DFT results

According to HSE06, Te substituting for As at the Pt(001)/GaAs(001) interface (1.56×10¹⁴ cm⁻²) (remark: a lone dopant may differ; an idealized interface; the same calculation in r2SCAN failed its lab check on Si and Ge) has an energy at the As site in bulk GaAs relative to the main interface site of 1.34 eV, an E(As site, 4th atomic layer of GaAs) − E(main interface site) of 0.32 eV and an energy at the As site in the second atomic layer of GaAs relative to the main interface site of 0.00 eV.
According to HSE06, Al in place of Si at the interface of SiO2 on Si(110), graded model (1.59×10¹⁴ per cm²) (remark: a nearly equal site gives another shift; energies inside the insulator are largely the cost of charging the slab; an idealized interface; this method failed its lab check) has an energy with respect to the main interfacial site when replacing Si in the silicon interior of 0.83 eV and an energy of the substitutional solute in the first atomic layer on the Si side, relative to the primary interface site of 0.00 eV.
At the HSE06 level, Si→Al substitution at the NiSi(212)/Si(001) junction interface (1.69×10¹⁴ cm⁻²) (remark: a nearly equal site gives another shift; the contact is strongly strained; an idealized interface; the same calculation in r2SCAN failed its lab check) shows an energy with respect to the main interfacial site when replacing Si in the silicon interior of 1.71 eV, an energy at the substitutional site in the third Si atomic layer relative to the main interface site of 1.04 eV, an energy at the Si site in the second atomic layer of NiSi relative to the main interface site of 0.00 eV, a relative energy (substituting for Si in atomic layer 3 of NiSi, vs. main interface site) of 0.01 eV and an energy at the Si site in bulk NiSi relative to the main interface site of 0.20 eV.
According to HSE06, F as an interstitial at the interface of NiSi(001) on Si(001) (1.12×10¹⁴ per cm²) (remark: another sort of site lies lower; a nearly equal site gives another shift; the contact is strongly strained; an idealized interface; the same calculation in r2SCAN failed its lab check) has an energy of the interstitial configuration in the interior of silicon, measured from the primary interface site of 2.06 eV, an interstitial site energy at the interface, referenced to the main interface site of -0.04 eV and an E(interstitial in NiSi bulk) − E(main interface site) of 3.66 eV.
According to r2SCAN, Fe substituting for Al, Ga or In at the In0.5Al0.5P/In0.5Ga0.5P(001) interface (1.55×10¹⁴ cm⁻²) has an energy at the In site in bulk In0.5Ga0.5P relative to the main interface site of 0.05 eV, an energy at the Ga site in bulk In0.5Ga0.5P relative to the main interface site of -0.01 eV, an energy change on moving the impurity from the main interface site to the gallium site in the eighth atomic layer of In0.5Ga0.5P of -0.01 eV, an E(In site, 4th atomic layer of In0.5Ga0.5P) − E(main interface site) of 0.05 eV, an E(Ga site, 4th atomic layer of In0.5Ga0.5P) − E(main interface site) of 0.00 eV and an energy at the Ga site in the second atomic layer of In0.5Ga0.5P relative to the main interface site of 0.01 eV.
According to r2SCAN, Hf_Ni substitutional defect at the interface between NiSi(101) and Si(111) (1.95×10¹⁴ cm⁻²) (remark: another sort of site lies lower; a lone dopant may differ; an idealized interface; this method failed its lab check) has an energy with respect to the main interfacial site when replacing Si in the silicon interior of 3.30 eV, an energy at the Ni site in the second atomic layer of NiSi relative to the main interface site of 0.00 eV, an energy at the Ni site in bulk NiSi relative to the main interface site of 2.11 eV and an energy at the Si site in bulk NiSi relative to the main interface site of 1.24 eV.
At the r2SCAN level, Li_i at the Ge/Si(001) heterointerface (1.69×10¹⁴ cm⁻²) shows an energy of the interstitial configuration in the interior of silicon, measured from the primary interface site of 0.00 eV, an interstitial site energy at the interface, referenced to the main interface site of 0.00 eV and an energy of the interstitial configuration in the interior of germanium, measured from the primary interface site of 0.10 eV.
At the HSE06 level, H as an interstitial at the interface of WSi2(110) on Si(111) (1.95×10¹⁴ per cm²) (remark: another sort of site lies lower; a nearly equal site gives another shift; the contact is strongly strained; a lone dopant may differ; an idealized interface; the same calculation in r2SCAN failed its lab check) shows an energy of the interstitial configuration in the interior of silicon, measured from the primary interface site of 1.29 eV, a site energy when replacing a host atom in the second silicon atomic layer, with the main interface site taken as zero of -0.90 eV, an interstitial site energy at the interface, referenced to the main interface site of 0.00 eV and an E(interstitial in WSi2 bulk) − E(main interface site) of 1.19 eV.
At the r2SCAN level, Si→N substitution at the WSi2(110)/Si(001) junction interface (1.12×10¹⁴ cm⁻²) (remark: another sort of site lies lower; an idealized interface; this method failed its lab check) shows an energy with respect to the main interfacial site when replacing Si in the silicon interior of 1.48 eV, an energy of the interstitial configuration in the interior of silicon, measured from the primary interface site of 1.40 eV, a ΔE (substituting for Si in Si atomic layer 7, with respect to the main interfacial site) of 1.38 eV, an energy at the substitutional site in the third Si atomic layer relative to the main interface site of 0.28 eV, a site energy when replacing a host atom in the second silicon atomic layer, with the main interface site taken as zero of 0.32 eV and an interstitial site energy at the interface, referenced to the main interface site of -0.82 eV.
According to r2SCAN, Sc_Ni substitutional defect at the interface between NiSi(100) and Si(111) (1.3×10¹⁴ cm⁻²) (remark: another sort of site lies lower; the contact is strongly strained; an idealized interface; this method failed its lab check) has an energy of the interstitial configuration in the interior of silicon, measured from the primary interface site of 2.03 eV, an impurity energy on the Ni sublattice in the first atomic plane of NiSi, referenced to the principal interfacial site of 0.23 eV, an energy at the Si site in the second atomic layer of NiSi relative to the main interface site of -0.80 eV, an E(Ni site, 4th atomic layer of NiSi) − E(main interface site) of 0.00 eV, an energy at the Ni site in bulk NiSi relative to the main interface site of 1.26 eV and an energy at the Si site in bulk NiSi relative to the main interface site of 0.46 eV.
At the r2SCAN level, Ga- or In-site Zn at the In0.25Ga0.75As-on-GaAs(001) interface (1.56×10¹⁴ cm⁻²) shows an energy at the Ga site in bulk GaAs relative to the main interface site of 0.13 eV, an energy at the Ga site in the seventh atomic layer of GaAs relative to the main interface site of 0.13 eV, a relative energy (substituting for Ga in atomic layer 3 of GaAs, vs. main interface site) of 0.10 eV, an impurity energy on the Ga sublattice in the first atomic plane of GaAs, referenced to the principal interfacial site of 0.08 eV, an energy at the Ga site in the second atomic layer of In0.25Ga0.75As relative to the main interface site of 0.00 eV and an energy at the Ga site in bulk In0.25Ga0.75As relative to the main interface site of -0.03 eV.
At the r2SCAN level, F_i at the Ge/Si(110) heterointerface (1.59×10¹⁴ cm⁻²) shows an energy of the interstitial configuration in the interior of silicon, measured from the primary interface site of -0.03 eV, an interstitial site energy at the interface, referenced to the main interface site of 0.00 eV and an energy of the interstitial configuration in the interior of germanium, measured from the primary interface site of -0.05 eV.
At the HSE06 level, Cu as an interstitial at the interface of Si0.5Ge0.5 on Si(001) (1.69×10¹⁴ per cm²) (remark: another sort of site lies lower; the alloy is an ordered stand-in) shows an energy of the interstitial configuration in the interior of silicon, measured from the primary interface site of 0.01 eV, an interstitial site energy at the interface, referenced to the main interface site of 0.00 eV and an E(interstitial in Si0.5Ge0.5 bulk) − E(main interface site) of 0.21 eV.
According to r2SCAN, Ga- or In-site Sn at the In0.5Ga0.5As-on-InP(001) interface (1.43×10¹⁴ cm⁻²) has an energy at the In site in bulk In0.5Ga0.5As relative to the main interface site of -0.03 eV and an energy at the Ga site in bulk In0.5Ga0.5As relative to the main interface site of -0.04 eV.
At the r2SCAN level, Si→Bi substitution at the Ti5Si3(0001)/Si(111) junction interface (1.95×10¹⁴ cm⁻²) (remark: a nearly equal site gives another shift; the contact is strongly strained; an idealized interface; this method failed its lab check) shows an energy at the Si site in bulk Ti5Si3 relative to the main interface site of 1.07 eV.
At the HSE06 level, F as an interstitial at the interface of SiO2 on Si(110), abrupt model (1.59×10¹⁴ per cm²) (remark: another sort of site lies lower; energies inside the insulator are largely the cost of charging the slab; an idealized interface; this method failed its lab check) shows an energy of the interstitial configuration in the interior of silicon, measured from the primary interface site of 1.22 eV, an interstitial site energy at the interface, referenced to the main interface site of 0.00 eV and an interfacial substitutional (O site) energy offset from the main interface site of -1.42 eV.
According to r2SCAN, interstitial O at the Y3Si5(0001)/Si(111) interface (1.3×10¹⁴ cm⁻²) (remark: another sort of site lies lower; an idealized interface; this method failed its lab check) has an energy of the interstitial configuration in the interior of silicon, measured from the primary interface site of 1.57 eV, an interstitial site energy at the interface, referenced to the main interface site of 0.00 eV, an E(interstitial in Y3Si5 bulk) − E(main interface site) of 1.02 eV and an energy at the Si site in bulk Y3Si5 relative to the main interface site of 0.79 eV.
At the r2SCAN level, Se in place of Si at the interface of Er3Si5(11-21) on Si(001) (1.69×10¹⁴ per cm²) (remark: another sort of site lies lower; a lone dopant may differ; an idealized interface; this method failed its lab check) shows an energy with respect to the main interfacial site when replacing Si in the silicon interior of 2.60 eV, a ΔE (substituting for Si in Si atomic layer 7, with respect to the main interfacial site) of 2.56 eV, an energy at the substitutional site in the third Si atomic layer relative to the main interface site of 1.86 eV, an energy of the substitutional solute in the first atomic layer on the Si side, relative to the primary interface site of 0.72 eV, an impurity energy on the Si sublattice in the first atomic plane of Er3Si5, referenced to the principal interfacial site of 0.00 eV and an interstitial site energy at the interface, referenced to the main interface site of -0.12 eV.
At the r2SCAN level, NiSi2(111) contact to Si(111) in the type-B epitaxial orientation, with antimony substituted for silicon at the interface (1.95×10¹⁴ cm⁻²) (remark: a nearly equal site gives another shift; a lone dopant may differ; an idealized interface; this method failed its lab check) shows an energy with respect to the main interfacial site when replacing Si in the silicon interior of 0.64 eV, an energy at the substitutional site in the sixth Si atomic layer relative to the main interface site of 0.53 eV, an energy at the substitutional site in the third Si atomic layer relative to the main interface site of 0.31 eV, a site energy when replacing a host atom in the second silicon atomic layer, with the main interface site taken as zero of 0.14 eV, an energy of the substitutional solute in the first atomic layer on the Si side, relative to the primary interface site of 0.07 eV and an impurity energy on the Si sublattice in the first atomic plane of NiSi2, referenced to the principal interfacial site of 0.00 eV.
According to r2SCAN, Se replacing Si at the interface between Si(001) and SiO2, model with interface roughness (1.69×10¹⁴ cm⁻²) (remark: another sort of site lies lower; energies inside the oxide are probably several eV too high; a lone dopant may differ; an idealized interface; this method failed its lab check) has an energy at the O site in bulk SiO2 relative to the main interface site of -0.92 eV and an energy at the Si site in bulk SiO2 relative to the main interface site of 8.00 eV.
According to r2SCAN, Ge→Ga substitution at the TiGe2(010)/Ge(001) junction interface (1.24×10¹⁴ cm⁻²) (remark: the contact is strongly strained; an idealized interface; this method failed its lab check) has an energy at the Ge site in bulk TiGe2 relative to the main interface site of 0.16 eV.
At the HSE06 level, Co_Ni substitutional defect at the interface between NiSi(101) and Si(111) (1.95×10¹⁴ cm⁻²) (remark: an idealized interface; the same calculation in r2SCAN failed its lab check) shows an energy at the Ni site in the second atomic layer of NiSi relative to the main interface site of 0.00 eV and an energy at the Ni site in bulk NiSi relative to the main interface site of 0.17 eV.
According to r2SCAN, N in place of Si at the interface of C49-TiSi2(131) on Si(111) (1.3×10¹⁴ per cm²) (remark: another sort of site lies lower; a nearly equal site gives another shift; an idealized interface; this method failed its lab check) has an energy with respect to the main interfacial site when replacing Si in the silicon interior of 1.66 eV, an energy at the substitutional site in the sixth Si atomic layer relative to the main interface site of 1.50 eV, an energy at the substitutional site in the third Si atomic layer relative to the main interface site of 0.81 eV, a site energy when replacing a host atom in the second silicon atomic layer, with the main interface site taken as zero of 0.09 eV, an energy of the substitutional solute in the first atomic layer on the Si side, relative to the primary interface site of 0.20 eV and an interstitial site energy at the interface, referenced to the main interface site of -0.89 eV.
At the r2SCAN level, interstitial O at the TiSi(101)/Si(001) interface (1.69×10¹⁴ cm⁻²) (remark: another sort of site lies lower; an idealized interface; this method failed its lab check) shows an energy of the interstitial configuration in the interior of silicon, measured from the primary interface site of 0.31 eV, an interstitial site energy at the interface, referenced to the main interface site of 0.00 eV, an E(interstitial in TiSi bulk) − E(main interface site) of 1.12 eV and an energy at the Si site in bulk TiSi relative to the main interface site of 0.92 eV.
At the HSE06 level, Si_Ge at the GeO2/Ge(001) heterointerface (1.55×10¹⁴ cm⁻²) (remark: energies inside the oxide are probably several eV too high; an idealized interface; this method failed its lab check) shows an energy with respect to the main interfacial site when replacing Ge in the germanium interior of 3.79 eV, an interfacial substitutional (Ge site) energy offset from the main interface site of 0.00 eV and an energy at the Ge site in bulk GeO2 relative to the main interface site of 0.05 eV.
According to HSE06, As in place of Si at the interface of Er3Si5(11-21) on Si(001) (1.69×10¹⁴ per cm²) (remark: a lone dopant may differ; an idealized interface; the same calculation in r2SCAN failed its lab check) has an energy with respect to the main interfacial site when replacing Si in the silicon interior of 1.39 eV, an energy at the substitutional site in the third Si atomic layer relative to the main interface site of 0.87 eV, an impurity energy on the Si sublattice in the first atomic plane of Er3Si5, referenced to the principal interfacial site of 0.00 eV, a relative energy (substituting for Si in atomic layer 3 of Er3Si5, vs. main interface site) of 0.00 eV and an energy at the Si site in bulk Er3Si5 relative to the main interface site of 0.53 eV.
At the r2SCAN level, Ge in place of Si at the interface of WSi2(110) on Si(111) (1.95×10¹⁴ per cm²) (remark: the contact is strongly strained; an idealized interface; this method failed its lab check) shows an energy with respect to the main interfacial site when replacing Si in the silicon interior of 0.04 eV, an energy at the substitutional site in the sixth Si atomic layer relative to the main interface site of 0.04 eV, an energy at the substitutional site in the third Si atomic layer relative to the main interface site of 0.02 eV, a site energy when replacing a host atom in the second silicon atomic layer, with the main interface site taken as zero of 0.00 eV, an energy of the substitutional solute in the first atomic layer on the Si side, relative to the primary interface site of 0.11 eV and an energy at the Si site in bulk WSi2 relative to the main interface site of 0.93 eV.
At the r2SCAN level, Ti in place of Ni at the interface of NiGe(010) on Ge(001) (1.55×10¹⁴ per cm²) (remark: an idealized interface; this method failed its lab check) shows an energy with respect to the main interfacial site when replacing Ge in the germanium interior of 2.35 eV, an energy at the Ni site in the second atomic layer of NiGe relative to the main interface site of 0.00 eV, a relative energy (substituting for Ni in atomic layer 3 of NiGe, vs. main interface site) of 0.71 eV, an energy at the Ni site in bulk NiGe relative to the main interface site of 0.85 eV and an energy at the Ge site in bulk NiGe relative to the main interface site of 0.75 eV.
At the HSE06 level, W in place of Ni at the interface of NiGe(101) on Ge(111) (1.79×10¹⁴ per cm²) (remark: an idealized interface; the same calculation in r2SCAN failed its lab check) shows an energy at the Ni site in the second atomic layer of NiGe relative to the main interface site of 0.00 eV and an energy at the Ni site in bulk NiGe relative to the main interface site of 0.56 eV.
According to HSE06, C_Si at the GaP/Si(001) heterointerface (1.69×10¹⁴ cm⁻²) has an energy with respect to the main interfacial site when replacing Si in the silicon interior of 0.38 eV and a site energy when replacing a host atom in the second silicon atomic layer, with the main interface site taken as zero of 0.00 eV.
According to HSE06, Pt_Ti substitutional defect at the interface between TiSi(111) and Si(001) (1.12×10¹⁴ cm⁻²) (remark: another sort of site lies lower; a nearly equal site gives another shift; an idealized interface; the same calculation in r2SCAN failed its lab check) has an energy of the substitutional solute in the first atomic layer on the Si side, relative to the primary interface site of -0.99 eV, an energy at the Ti site in the second atomic layer of TiSi relative to the main interface site of 0.00 eV and an energy at the Ti site in bulk TiSi relative to the main interface site of 1.02 eV.
According to r2SCAN, Si→As substitution at the Y3Si5(0001)/Si(111) junction interface (1.3×10¹⁴ cm⁻²) (remark: a lone dopant may differ; an idealized interface; this method failed its lab check) has an energy with respect to the main interfacial site when replacing Si in the silicon interior of 0.81 eV, an energy at the substitutional site in the sixth Si atomic layer relative to the main interface site of 0.79 eV, an energy at the substitutional site in the third Si atomic layer relative to the main interface site of 0.75 eV, an energy of the substitutional solute in the first atomic layer on the Si side, relative to the primary interface site of 0.20 eV, an interstitial site energy at the interface, referenced to the main interface site of 0.20 eV and an energy at the Si site in the second atomic layer of Y3Si5 relative to the main interface site of 0.00 eV.